| crystal | symmetry | system | method | result |
|---|---|---|---|---|
| vanadium disulfide (VS2) | P-3m1, no. 164 | +3.6% biaxial strain in the (0001) plane | DFT (LDA) | density of states at the Fermi level 0.991 states/eV per atom; mean Fermi velocity 2.581 10⁵ m/s; mean in-plane stress, positive in tension 7.364 GPa |
| Heusler InNi2Mg | - | +1.5% biaxial strain in the (001) plane | AM05 | density of states at the Fermi level 0.581 states/eV per atom; mean Fermi velocity 5.929 10⁵ m/s; energy relative to the unstrained cell 1.535 meV/atom; mean in-plane stress, positive in tension 1.288 GPa |
| NiPtGeSi | P21, no. 4 | +3% biaxial strain in the (100) plane | DFT-PBE | density of states at the Fermi level 0.458 states/eV per atom |
| C54 titanium disilicide | Fddd, no. 70 | - | DFT (LDA) | density of states at the Fermi level 0.390 states/eV per atom |